Calculated properties

* cubic InP (F$\bar{4}$3m, no. 216), Be$_{\mathrm{In}}$, -1 charge state, T$_{d}$ symmetry: HSE06 at r2SCAN's lattice average distance between the defect Be and its 4 neighbouring P atoms in a supercell of 64 lattice sites sampled at a single k-point 2.274 Å